gaseous GaO(OH)⁻, doublet, anion of: hydroxooxogallium | ωB97X-D3(BJ) | minimum center–ligand bond length r(Ga–O) 1.728 Å | maximum centre-to-ligand Ga–O distance 1.885 Å | angle subtended at Ga by two O atoms 123 degrees